tetragonal C1 Co1 Pd1 Y2 (P4/mmm), (001) plane strained biaxially by +1% by DFT-LDA → density of states N(E) averaged over approximately E$_F$ ± 0.2 eV 0.480 states/eV per atom
TaNi7 (P-6m2) by r2SCAN meta-GGA → E$_{form}$ -0.09 eV atom⁻¹
trigonal Nb1 S3 Se5 W3 (P3m1), at a pressure of 3 GPa by rev-vdW-DF2 → average volume per atom 18.8 Å3/atom
orthorhombic Au5 Mg3 Pd1 Zn3 (Imm2), +1.5% uniaxial strain parallel to [100] by HSE06 hybrid DFT → average volume per atom 16.4 Å3/atom
monoclinic C1 Ge6 Hf1 Si6 (Cm) by PET-OMAD-S (machine-learned potential) → softest optical mode frequency at q = 0 (negative if unstable) 47.31 cm⁻¹
trigonal Mo1 Ta5 (P-3m1) by HSE06 hybrid DFT → density of states N(E) averaged over approximately E$_F$ ± 0.2 eV 0.751 states/eV per atom
MgAuCl3 (R-3) by HSE06 hybrid DFT → calculated band-gap energy 3.74 eV
rhombohedral Rb3 Se1 Ta1 Te3 (R3m) by r2SCAN meta-GGA → electron effective mass m* 1.00 m0
tetragonal Lu1 N2 Zr1 (P4/mmm) by PET-OMat-S (machine-learned potential) (remark: without LO-TO splitting) → highest-frequency Γ mode without LO–TO splitting 485 cm⁻¹
monoclinic Br2 Co1 H4 O2 (C2/m) by DFT (PBEsol) → E$_{form}$ -0.85 eV atom⁻¹
tetragonal Ba1 Co1 Sn3 (I4mm) by OFR2 → density of states N(E) averaged over approximately E$_F$ ± 0.2 eV 0.533 states/eV per atom
BeCu2ZrS4 (I-42m) by SevenNet-0 (machine-learned potential) (remark: without LO-TO splitting) → highest-frequency Γ mode without LO–TO splitting 512 cm⁻¹
ZnMgSe2 (Pmc21) by r2SCAN meta-GGA → harmonic mean of the directional hole effective masses 0.455 m0
tetragonal Fe6 Ga1 Tl1 (P4/mmm) by r2SCAN meta-GGA → density of states N(E) averaged over approximately E$_F$ ± 0.2 eV 0.542 states/eV per atom, near-E$_F$ spin polarization -35.81 %, maximum local spin moment 2.727 μ_B, μ$_{orb}$ of the most magnetic element 0.061 μ_B
rhombohedral Al3 Rh4 Sc1 (R-3m), keeping the ScRh$_4$Ga$_3$ lattice by r2SCAN meta-GGA → density of states N(E) averaged over approximately E$_F$ ± 0.2 eV 0.249 states/eV per atom, isotropic shear modulus μ (Hill approximation) 96.33 GPa, E$_{VRH}$ 246.3 GPa, elastic tensor component C$_{11}$ 311.6 GPa, elastic tensor component C$_{12}$ 119.0 GPa, elastic tensor component C$_{13}$ 121.0 GPa
MgTi2C (R-3m), +1.8% shear strain between [11-20] and [0001] by r2SCAN meta-GGA → density of states N(E) averaged over approximately E$_F$ ± 0.2 eV 0.499 states/eV per atom, Fermi-surface average of v$_F$ 3.019 10⁵ m/s, total energy per atom referenced to zero strain -0.058 meV atom⁻¹, shear stress 0.126 GPa